DFT results

[DFT-LDA] InSc4Y2N7 in R-3m, neutral Y vacancy defect, 42 atoms/cell (remark: doubtful: the moment doesn't fit the electron count, so bands are partly filled on this k-mesh): net spin magnetisation per cell = 1.799 Bohr magnetons, max. atomic spin moment ms = 0.463 Bohr magnetons
[PBEsol+SOC] coesite (SiO2), Li on the Si site (site 1 of 2), 1-in-8 replacement: net spin magnetisation per cell = 3 Bohr magnetons, max. atomic spin moment ms = 0.539 Bohr magnetons, maximum absolute local orbital moment = 0.003 Bohr magnetons
[r2SCAN meta-GGA] ilmenite TiMgO3, Si on the Mg site, 1-in-8 replacement: net spin magnetisation per cell = 2 Bohr magnetons, max. atomic spin moment ms = 0.265 Bohr magnetons
[DFT (PBEsol)] SrBaPBr in R3m, neutral P vacancy defect, 28 atoms/cell (remark: doubtful): net spin magnetisation per cell = 0.123 Bohr magnetons, max. atomic spin moment ms = 0.002 Bohr magnetons
[GAM] Cr2SrK2O8 in R-3m, neutral Sr vacancy defect, 52 atoms/cell: net spin magnetisation per cell = 2 Bohr magnetons, max. atomic spin moment ms = 0.151 Bohr magnetons
[r2SCAN meta-GGA] černýite (SnCdCu2S4), Ge on the S site, 1-in-16 replacement (remark: doubtful: the moment doesn't fit the electron count, so bands are partly filled on this k-mesh): net spin magnetisation per cell = 0.667 Bohr magnetons, max. atomic spin moment ms = 0.124 Bohr magnetons
[TM] ZrCu2SSeTe in P-1, neutral Se-on-Cu antisite defect (next to 1 Cu, 2 S, 2 Se and 2 Zr), 24 atoms/cell (remark: doubtful: the moment doesn't fit the electron count, so bands are partly filled on this k-mesh): net spin magnetisation per cell = 0.751 Bohr magnetons, max. atomic spin moment ms = 0.190 Bohr magnetons
[r2SCAN meta-GGA] Ga5Mn in I4/mcm, Ge on the Ga site (9-fold site), 1-in-20 replacement (remark: doubtful): net spin magnetisation per cell = 9.905 Bohr magnetons